Within HSE06 + transition-state theory with r²SCAN prefactors, low-density amorphous InGaZnO₄ (5.24 g/cm³) with an O vacancy (mean over sites) (remark: a learned potential made the glass; not checked against measurements) is found to have a log10 of the lowest-barrier hop's rate per second (charge +2, the vacancy moves, at 100 °C) of 3.5, a log10 of the lowest-barrier hop's rate per second (charge +2, the vacancy moves, at 250 °C) of 6.3 and a log10 of the lowest-barrier hop's rate per second (charge +2, the vacancy moves, at 400 °C) of 7.8.